| Compound | Case | Functional | Remark | Result |
|---|---|---|---|---|
| bare Al(110) following oxygen adsorption, 26.7 × 10¹⁴ cm⁻² O added | in-plane supercell area: 0.90 nm2 | r2SCAN+rVV10 | a rebuilt layer, which a real surface needn't reach; from a provisional projection | mean ICOHP before the modification step for the back bonds to aluminum that remain intact, at a lifted surface aluminum atom bonded to 4 of the added oxygen atoms -2.02 eV; ICOHP averaged over the remaining back bonds to Al after the modification step, for a lifted surface Al bonded to 4 of the added O atoms -0.58 eV |
| otherwise bare amorphous Al₂O₃ slab carrying 7.2 adsorbed HCl per nm² | in-plane supercell area: 1.11 nm2 | r2SCAN+rVV10 | a rebuilt layer, which a real surface needn't reach; from a provisional projection; one patch of a glass that a learned potential made | mean pre-modification ICOHP of the unbroken back bonds to Al for a lifted surface O atom that binds 1 added H -7.73 eV; bond-averaged ICOHP after modification between a lifted surface O bound to 1 added H and the Al neighbours to which it is still back-bonded -5.07 eV |
| AlN(10-10), with one OH on each top Al and one H on each top N, after adsorbing 2.2 HCl per nm² | in-plane supercell area: 0.93 nm2 | r2SCAN+rVV10 | a rebuilt layer, which a real surface needn't reach; from a provisional projection; the starting surface has a lower form | baseline mean ICOHP per surviving N–Al back bond, prior to modification, surface N that goes on to bond 1 added H -5.63 eV; mean ICOHP of remaining nitrogen–aluminum back bonds after the modification at surface N attached to 1 added H -5.52 eV |